Calculated properties

compound & system & method & remark & result \\
\hline
initially bare hexagonal La2O3(0001), after adsorbing 0.8 HBr per nm² & reaction HBr(g) → HBr(surface, split or whole), 1.20 nm² cell & rev-vdW-DF2//r²SCAN+rVV10 & not checked against measurements & ΔE_r averaged over coverage from 0 to this value -1.78 eV \\
hydrogen interstitial (H_i) in amorphous In-Mg oxide with In:Mg = 5:1 & averaged over sites & HSE06 hybrid DFT & a learned potential made the glass; probably too shallow; leaves out levels buried in the valence band, so may be too shallow & E_KS − E_CBM for the occupied H level, q = -1 -1.63 eV \\